{"formula": "the reaction Rh(CH2CHCHCH2)(Cp)* + O* → Rh(Cp)* + CH2CHCHCH2O* on Rh(211) precovered with 7.9 O per nm²", "case": "1.78 nm² cell", "xc": "RPBE//rev-vdW-DF2", "remark": "the layer rearranges into a higher form than its reference, and a lower one may exist; the clean surface's value is doubtful; the clean surface's cell may differ in width", "transition-state energy relative to that on the clean surface, both referenced to the gas phase [eV]": 3.38}
{"formula": "reaction Ir(EtCp)(cod)* → Ir(EtCp)* + cod* on Ir(111) precovered with 5.6 CO per nm²", "case": "1.61 nm² cell, cod: 1,5-cyclooctadiene", "xc": "r²SCAN+rVV10//rev-vdW-DF2", "remark": "the same calculation in rev-vdW-DF2 missed its lab check on clean surfaces' barriers; the barrier may be too high, as the path starts above the reactants' lowest state; DFT didn't follow the whole path; the clean surface's value is doubtful", "transition-state energy relative to that on the clean surface, both referenced to the gas phase [eV]": 0.39}